Computed values

[DFT-PBEsol] rhombohedral PtW₃Hf₂ (R3̄m): volume = 18 Å³/atom
[SOGGA11] In3GaBi4 (I-42m): volume = 37 Å³/atom